Sn7Y3 in Cmmm, neutral vacancy on the tin sublattice (site 3 of 4), 30-atom supercell, Y-rich conditions | r²SCAN+D3(BJ)-ATM | formation energy E_f -0.03 eV
Zr2YCa3N6 in C2/m | DFT (PBEsol) | θD^el 628.5 K
AlFe3Nb2 in P63/mmc | DFT (PBEsol) | net magnetic moment μ 0.73 μB/atom
aluminum telluride (Al2Te3) in I41md, neutral vacancy on the tellurium sublattice (2-fold site), cell size N_atoms = 40 | SCAN0 | calculated widest band gap in the vicinity of the Fermi level 2.829 eV | calculated gap between the highest occupied and lowest unoccupied levels 2.829 eV [experiment: undoped Al2Te3 (phase not stated): band gap = 2.4 eV]
ordered CuAl0.75Ga0.25Te2 in C2 | SevenNet-0 (machine-learned potential) | bulk modulus B 50 GPa
CsCl-type PdCa, (1 1 0) slab, 12.3 Å slab | r²SCAN-L | E_vac − EF 3.07 eV
InIr2Zr in P4/mmm | BEEF-vdW | electronic DOS in a window of about ±0.4 eV centered on the Fermi energy 0.406 states/eV per atom
NiPdSr6 in P-31c, platinum replacing palladium, 1 in every 4 substituted | r²SCAN+rVV10 | substitutional energy -0.87 eV
Hf3S5Te in P31m, nanosheet, 1-layer | mBEEF | calculated lowest direct bandgap 1.752 eV
Mo5Ta2 in R-3m | DFT (PBEsol) | electronic DOS in a window of about ±0.2 eV centered on the Fermi energy 0.462 states/eV per atom | shear modulus (VRH average) 113.3 GPa | modulus of elasticity (Hill average) 297.0 GPa | C11 407.2 GPa | C12 181.0 GPa | C13 198.7 GPa
Fe8Ti3Sc in R3m | r2SCAN meta-GGA (remark: doubtful) | electronic DOS in a window of about ±0.4 eV centered on the Fermi energy 0.559 states/eV per atom | spin polarisation near the Fermi level -12.49 % | largest on-site spin moment 2.534 Bohr magnetons
CuZr4Sc in P4/mmm, (1 1 0) slab, 6.7 Å slab | PET-OMat-S (machine-learned potential) | surface energy σ 1.37 J/m²
hafnium nitride (HfN) in P63/mmc | rev-vdW-DF2 | electronic DOS in a window of about ±0.4 eV centered on the Fermi energy 0.145 states/eV per atom
Ga4BNP4 in Cm, (0 1 0) slab, 7.2 Å slab | OFR2 (remark: doubtful: it includes the strain energy of another functional's geometry) | surface energy σ 0.74 J/m²
In2Al2P3Sb in Cm | SevenNet-l3i5+D3(BJ) (machine-learned potential) | atomic volume 24.7 A^3/atom
Sr2SbBr in I41/amd | DFT-LDA (remark: without LO-TO splitting) | highest Γ-point phonon frequency 155 1/cm
Ba2ScPbO6 in Fm-3m, neutral H interstitial, 40-atom cell | r2SCAN meta-GGA | maximum host-atom displacement 0.383 Å
Zr3Ba2O8 in C2/m | HSE06 hybrid DFT | ΔHf -3.40 eV atom⁻¹
Pt3GeBi5 in P31m, (10-10) slab, 22.7 Å slab | r2SCAN meta-GGA | electronic DOS in a window of about ±0.2 eV centered on the Fermi energy 0.407 states/eV per atom
InZrSc2 in I4/mmm | DFT (PBEsol) | ΔHf -0.26 eV atom⁻¹
Cu2Ti in P6/mmm, magnesium replacing titanium, 1 in every 9 substituted | r2SCAN meta-GGA | length of lattice vector a 4.218 Å | lattice constant c 2.553 Å | average distance from the dopant site to its 14 nearest neighbors 2.737 Å | relative change in volume per atom 1.143 %
Hg2SiS4 in I-4, aluminum replacing mercury (site 2 of 2), 1 in every 10 substituted | r2SCAN meta-GGA | length of lattice vector a 5.550 Å | lattice constant c 10.57 Å | average distance from the dopant site to its 4 nearest neighbors 2.290 Å | relative change in volume per atom -0.238 %
Al3PdIr2Zr3 in P-62m | r2SCAN meta-GGA | atomic volume 17.4 A^3/atom
AlB3N4 in R3m, (11-20) slab, 6.7 Å slab | HSE06 hybrid DFT | ⟨dNN⟩ 1.543 Å | film thickness measured between the outermost atomic centers 6.035 Å | closest atom–atom distance 1.436 Å